Calculated properties

With HSE06 hybrid DFT, we obtain for Y on Hf's site next to Zr on Hf's site in HfO2 (space group Pca21) (remark: the host may rearrange around Y_Hf(+1)) an E_bind (Y_Hf⁺ + Zr_Hf⁰ → (Y_Hf–Zr_Hf)⁺, > 0 is attractive) of 0.02 eV.